{"compound": "Hf2Ni3CuAl2", "space_group": "P3m1", "system": "neutral Al-on-Ni antisite (next to 3 Al, 4 Hf and 4 Ni), 32-atom cell", "method": "DFT-LDA", "density of states within about 0.4 eV of the Fermi level [states/eV per atom]": 0.522}
{"compound": "sodium aluminum fluoride Na3AlF6", "space_group": "No. 14", "method": "HSE06 hybrid DFT", "calculated widest gap near the Fermi level [eV]": 9.358, "calculated gap between filled and empty levels [eV]": 9.358}
{"compound": "ordered PbS0.625Se0.375", "space_group": "No. 6", "system": "V_{Pb}^0 (site 1 of 8), 32 atoms per supercell, pure elements as reference", "method": "WC", "remark": "doubtful: it includes the strain energy of another functional's geometry", "defect formation energy [eV]": 2.68}
{"compound": "CsAcSSe", "space_group": "No. 160", "system": "S_{Se}^0, 28-atom host supercell", "method": "DD-RSH-CAM", "calculated widest gap near the Fermi level [eV]": 4.152, "calculated gap between filled and empty levels [eV]": 4.152}
{"compound": "yttrium niobium silicide YNbSi", "space_group": "No. 129", "system": "(1 0 0)-oriented surface, 9.9 Å thick", "method": "r2SCAN meta-GGA", "surface energy [J/m2]": 1.88}
{"compound": "Pt7Ag6 intermetallic", "space_group": "No. 166", "system": "(10-11)-oriented surface, 4.5 Å thick", "method": "r2SCAN+SOC", "density of states within about 0.2 eV of the Fermi level [states/eV per atom]": 0.808}
{"compound": "manganese vanadium sulfide MnV2S6", "space_group": "No. 12", "method": "HSE06+D3(BJ)", "remark": "doubtful", "largest spin moment on one atom [μB]": 3.111}
{"compound": "TaRh2 intermetallic", "space_group": "No. 65", "system": "(0 1 0)-oriented surface, 6.0 Å thick", "method": "HSE06 hybrid DFT", "calculated band gap [eV]": 0.00}